Simulation summary

Formula	Case	Theory	Remark	Minimum Mo-Pd distance between adsorbate Mo and surface Pd [Å]	Minimum O-Pd distance between adsorbate O and surface Pd [Å]	Minimum C-Pd distance between adsorbate C and surface Pd [Å]	Maximum change in Mo–C bond length upon adsorption [Å]	Maximum change in C–O bond length upon adsorption [Å]
Mo(CO)₆ on unpassivated, bare Pd(111)	coverage 0.95 per nm², intact	r2SCAN+rVV10	at best metastable, as a reacted form is lower in r2SCAN+rVV10	2.83	2.34	1.96	0.321	0.064